First-principles data

1. monoclinic HfO2, (Ta_Hf + Ba_Hf) complex, charge 0, spin 1/2, about C1 symmetry, nucleus: Ta with 7 O at 1.85 to 2.24 Å, part of the defect, 4.68 Å from the atom with the most spin: PBEsol on HSE06 geometries (remark: transition-metal guests' couplings missed their lab check; this charge is never the stable one; the PAW potential made test molecules' isotropic parts too large; the isotropic part lacks core polarization) A_iso(¹⁸¹Ta) -0.85 MHz
2. SiO2 (amorphous, surface OH: 4.1 nm⁻²), band of the O-H stretch of hydrogen-bonded OH bonded to Si (the 2nd highest in wavenumber of 3 such; one mode per cell) at the reacting site after the step O-H* + SiMe3(OEt) → O-SiMe2(OEt)* + CH4, A_cell = 1.5 nm²: PBEsol (remark: not checked against measurements; one small patch, and a learned potential made the glass; the product may have lower forms) per-cell infrared absorption intensity for light polarized normal to the surface 0.0 km/mol